cobalt disilicide (Fm-3m, #225), cleavage along a (111) plane decorated with C interstitials, fluorite prototype, 2.05 C/nm² or 1 per 4 primitive cells in the plane, uncharged cell, cleavage between planes with d = 1.53 Å, Si outermost on both fracture surfaces
functional: r2SCAN
energy per unit area to pull the two halves far apart without relaxation: 3.340 J/m^2

ruthenium (P6_3/mmc, #194), brittle cleavage along a (0001) sheet of Y solutes occupying Ru lattice sites, 1 Y per 4 primitive in-plane unit cells (planar density 3.95 × 10¹⁴ cm⁻²), electrically neutral cell, fracture plane between layers initially 2.13 Å apart
functional: r2SCAN
energy per unit area to pull the two half-crystals rigidly apart by 0.25 Å: 0.360 J/m^2
energy per unit area to pull the two half-crystals rigidly apart by 0.45 Å: 0.933 J/m^2
energy per unit area to pull the two half-crystals rigidly apart by 0.59 Å: 1.378 J/m^2
energy per unit area to pull the two half-crystals rigidly apart by 0.65 Å: 1.571 J/m^2
energy per unit area to pull the two half-crystals rigidly apart by 0.9 Å: 2.341 J/m^2
energy per unit area to pull the two half-crystals rigidly apart by 1.4 Å: 3.553 J/m^2

Si (Fd-3m), cleavage through a sheet of Ge on Si sites in the (111) plane, 7.8 Ge per nm² or 1 per primitive cell of the plane, neutral cell, cut between atomic planes 2.36 Å apart
functional: r2SCAN
energy per unit area to pull the two half-crystals rigidly apart by 0.25 Å: 0.235 J/m^2
energy per unit area to pull the two half-crystals rigidly apart by 0.45 Å: 0.605 J/m^2
energy per unit area to pull the two half-crystals rigidly apart by 0.6 Å: 0.915 J/m^2
energy per unit area to pull the two half-crystals rigidly apart by 0.65 Å: 1.019 J/m^2
energy per unit area to pull the two half-crystals rigidly apart by 0.9 Å: 1.524 J/m^2
energy per unit area to pull the two half-crystals rigidly apart by 1.4 Å: 2.356 J/m^2